1. NaScO2 in I-42d: DFT-PBEsol lowest optical phonon at the zone centre (negative if imaginary) 171.4 cm⁻¹, mean electronic relative permittivity 3.224, long-wavelength refractive index (mean over directions) 1.796, birefringence (extraordinary less ordinary index) 0.060
2. Ca2H3Br in P-3m1: DFT-HSE06 lowest optical phonon at the zone centre (negative if imaginary) 96.83 cm⁻¹
3. HfSeH2 in Pmn21, +1% uniaxial strain along [100]: PET-OMAD-S (machine-learned potential) lowest optical phonon at the zone centre (negative if imaginary) 98.06 cm⁻¹
4. Sr2N2Cl in C2/c: DFT-PBEsol lowest optical phonon at the zone centre (negative if imaginary) 78.04 cm⁻¹
5. InGa3P2Sb2 in P-4m2, -3% biaxial strain in the (001) plane, other dimensions held: DFT-PBEsol lowest optical phonon at the zone centre (negative if imaginary) 38.91 cm⁻¹
6. Pt5Au in P4/mmm: DFT-r2SCAN lowest optical phonon at the zone centre (negative if imaginary) 43.77 cm⁻¹
7. Ti2In in P63/mmc: DFT (LDA) lowest optical phonon at the zone centre (negative if imaginary) 53.12 cm⁻¹
8. NbRu2Al in Fm-3m, +1.5% biaxial strain in the (001) plane: DFT-PBEsol lowest optical phonon at the zone centre (negative if imaginary) 190.8 cm⁻¹
9. ZnCo2In in P4/mmm: DFT-r2SCAN lowest optical phonon at the zone centre (negative if imaginary) 91.29 cm⁻¹
10. VPd2Pt in P4/mmm, -1.6% biaxial strain in the (100) plane: DFT-HSE06 lowest optical phonon at the zone centre (negative if imaginary) 121.1 cm⁻¹
11. Sc4Mo4Sn3Ge in I4mm, on the lattice of Sc4Nb4Sn3Ge: DFT-r2SCAN lowest optical phonon at the zone centre (negative if imaginary) -92.61 cm⁻¹
12. Pd3Sn in Pmmn, on the lattice of Ag3Sn: DFT-PBEsol lowest optical phonon at the zone centre (negative if imaginary) 41.23 cm⁻¹
13. LiInTe2 in P-3m1, at 2 GPa: DFT-r2SCAN lowest optical phonon at the zone centre (negative if imaginary) 90.18 cm⁻¹
14. Li2Tl2STe3 in C2, -0.5% biaxial strain in the (001) plane: DFT-r2SCAN lowest optical phonon at the zone centre (negative if imaginary) 39.16 cm⁻¹
15. CdGaAlSSe3 in P1: DFT-HSE06 lowest optical phonon at the zone centre (negative if imaginary) 66.66 cm⁻¹
16. Hg4Se3Te in R3m, +1.2% biaxial strain in the (11-20) plane: DFT-r2SCAN lowest optical phonon at the zone centre (negative if imaginary) 16.91 cm⁻¹
17. LiSnBr3 in P21/m: r2SCAN+D3(BJ)-ATM lowest optical phonon at the zone centre (negative if imaginary) 25.84 cm⁻¹, mean electronic relative permittivity 4.020, long-wavelength refractive index (mean over directions) 2.005
18. Pt4TiGa3Ge4 in P-43m: DFT-PBEsol lowest optical phonon at the zone centre (negative if imaginary) 79.04 cm⁻¹
19. InGa2P3 in Cmc21, -2.4% biaxial strain in the (100) plane: DFT-PBEsol lowest optical phonon at the zone centre (negative if imaginary) 48.61 cm⁻¹
20. Cd2Pb2AsP2Sb in C2: DFT-PBEsol lowest optical phonon at the zone centre (negative if imaginary) 36.54 cm⁻¹
21. SrPtSn2Si in I4mm: DFT-PBEsol lowest optical phonon at the zone centre (negative if imaginary) 82.41 cm⁻¹
22. CaAcGaO4 in I4mm, on the lattice of SrAcGaO4: DFT-r2SCAN lowest optical phonon at the zone centre (negative if imaginary) 62.96 cm⁻¹, mean electronic relative permittivity 4.072, long-wavelength refractive index (mean over directions) 2.018, birefringence (extraordinary less ordinary index) 0.007
23. ReCoGe in P63/mmc: PET-OMat-S (machine-learned potential) lowest optical phonon at the zone centre (negative if imaginary) -33.67 cm⁻¹
24. CrFeIr2 in I-4m2: DFT-HSE06 lowest optical phonon at the zone centre (negative if imaginary) 110.1 cm⁻¹